Calculated properties

[HSE06-D3(BJ)//r²SCAN+rVV10] Ge(111) surface with each topmost Ge atom bonded to one H atom, etch step (*Ge)3GeF + HF(g) + H2O(g) → (*Ge)2GeF2 + *GeH + H2O(g) (HF breaking the Ge-Ge back bond, with H2O as the proton's relay), supercell cross-section 1.25 nm² (remark: its k-points omit Γ, so the gap may be too wide): calculated gap of the thin slab with its surface states (before the step) = 1.82 eV, highest occupied level of the slab (before the step, relative to vacuum) = -5.18 eV, lowest unoccupied level of the slab (before the step, relative to vacuum) = -3.36 eV, calculated gap of the thin slab with its surface states (at the transition state) = 1.70 eV, calculated gap of the thin slab with its surface states (after the step, with any gaseous product gone) = 1.89 eV, highest occupied level of the slab (after the step, with any gaseous product gone, relative to vacuum) = -5.39 eV
[rev-vdW-DF2] the reaction NH3* + Cl* → NH2* + HCl* on Si-terminated MnP-type RhSi(011) (axes b < a < c) (remark: not checked against measurements): reaction energy (each species adsorbed separately) = 1.29 eV
[r²SCAN] non-crystalline InGaZnO₄, O atom (bonded to 3 Ga; 2.78 Å from the defect) at interstitial H (charge -1; as a hydroxyl; nearest metals Ga at 2.4 Å, Ga at 2.4 Å, Zn at 2.6 Å, Zn at 3.1 Å and Zn at 3.1 Å) (remark: not checked against measurements; a learned potential made the glass; metals trap two of the electrons, and in HSE06 such forms are almost never as stable as charge +1; includes a lasting rearrangement of the glass; without the cell's charged background, about 0.2 eV higher per unit of positive charge; with the core hole its sign may differ): initial-state O 1s binding-energy shift (relative to its element's mean in the defect-free film) = 0.52 eV, initial-state O 1s binding-energy shift (relative to the same atom without the defect) = 0.06 eV
[r²SCAN] the 180° domain wall on (110) in tetragonal PbTiO3 (remark: not checked against measurements): wall energy = 262.4 mJ/m², barrier for the whole wall to move one step = 350.3 mJ/m², change in polarization across the wall = 233.1 μC/cm²
[rev-vdW-DF2] the reaction 3 Ir(EtCp)(cod)(g) + 10 SiH3Cl(g) → Ir3Si5(s) + 3 cyclo[C(CHCH3)CHCHCHCH](g) + 3 CHCCCH(g) + 5 SiCl2(g) + 6 C2H2(g) + 51/2 H2(g), cod: 1,5-cyclooctadiene (remark: this method missed its lab check, putting depositions too far uphill): electronic reaction energy = 33.00 eV, reaction free energy with each gas at 1 bar (200 °C) = 8.72 eV, reaction free energy with each gas at 1 bar (300 °C) = 4.48 eV, reaction free energy with each gas at 1 bar (400 °C) = 0.19 eV
[PBEsol (partly with r²SCAN force constants) + T-matrix and Boltzmann transport] beta-trisilicon tetranitride, V_N, N 2c site on the threefold axis, charge state +1, free-carrier scattering neglected, defect concentration 1 × 10²⁰ cm⁻³, 300 K, RTA (remark: the same calculation in r2SCAN missed its lab check on dopants that give free carriers; the defect's scattering is probably a little low; this method makes the pure crystal's conductivity far too high; a lower structure may have been missed; this charge state may not be the stable one): phonon frequency (below which 50% of the heat is carried) = 3.4 THz, phonon mean free path (below which 50% of the heat is carried) = 240 nm
[B3LYP-D4/C-PCM] second intermediate in the aqueous cleavage of the Si-O bond of Si(OH)3-OZr(OH)3 (a cluster model of a silicate of Zr) by HF2⁻, 3 further explicit waters, etchant at 1 mol/L, associative path; at this point: adduct: Si-O distance (bond to the leaving group) = 1.816 Å, Si-F distance (new bond) = 1.730 Å, angle between the new bond and the bond to the leaving group = 176 degrees
[r²SCAN molecular dynamics] fluorinated α-Al2O3(0001), with 15.3 bridging F per nm², recoil ejection of F from the surface, kick along the outward normal to the F atom, which has 2 F-Al bonds to the surface and is outermost, 1.37 nm² cell at 0 K, one trajectory after a recoil of 9.357 eV: kinetic energy of the F along the normal (at 63.84 fs) = 1.14 eV